Computed values

1. ordered InP0.5As0.5 [Pmn21], Ge at the In position (next to 4 As), 1 in every 16 substituted: PBEsol+D3(BJ) (remark: doubtful: the moment doesn't fit the electron count, so bands are partly filled on this k-mesh) net spin moment of the cell 0.546 μB, largest spin moment on one atom 0.050 μB
2. magnesium cyanamide [R-3m], W at the Mg position, 1 in every 13 substituted: LC-ωPBE net spin moment of the cell 2 μB, largest spin moment on one atom 1.709 μB
3. AgCu2PS4 [Pmn21], Pd substituting for Cu, 6.25% Pd: DFT (LDA) (remark: doubtful: the moment doesn't fit the electron count, so bands are partly filled on this k-mesh) net spin moment of the cell 0.807 μB, largest spin moment on one atom 0.304 μB
4. K2Cu3Se4O12 [P-1], neutral Cu vacancy (site 1 of 2), 42-atom cell: DFT-r2SCAN net spin moment of the cell 3 μB, largest spin moment on one atom 0.723 μB
5. zinc tin antimonide [I-42d], vanadium at the Sn position, 1 in every 8 substituted: r2SCAN+D3(BJ) (remark: doubtful: the moment doesn't fit the electron count, so bands are partly filled on this k-mesh) net spin moment of the cell 1.75 μB, largest spin moment on one atom 2.143 μB
6. NiRbC2N2Br [I4/mmm], neutral Rb vacancy, periodic cell with 28 atoms: r2SCAN+rVV10 net spin moment of the cell 3 μB, largest spin moment on one atom 1.534 μB
7. Ga4BaO7 [Pmn21], Pb at the Ga position (site 2 of 2), 1 in every 16 substituted: DFT-PBEsol net spin moment of the cell 1 μB, largest spin moment on one atom 0.271 μB
8. TlRuF6 [R-3], Pb at the Ru position, 1 in every 4 substituted: rev-vdW-DF2 net spin moment of the cell 8.001 μB, largest spin moment on one atom 1.940 μB
9. AsOF [P21/c], P at the O position, with 12.5% phosphorus: rVV10 net spin moment of the cell 1 μB, largest spin moment on one atom 0.478 μB
10. CoCdC2O6 [R-3], neutral Co vacancy, periodic cell with 40 atoms: DFT-r2SCAN (remark: doubtful) net spin moment of the cell 11 μB, largest spin moment on one atom 2.945 μB
11. tusionite (MnB2SnO6), neutral antisite Sn on the Mn sublattice, periodic cell with 40 atoms: mTASK net spin moment of the cell 15 μB, largest spin moment on one atom 4.719 μB
12. tristrontium aluminate [I4/mmm], P at the O position (next to 2 Al), 1 in every 24 substituted: vdW-DF net spin moment of the cell 1 μB, largest spin moment on one atom 0.534 μB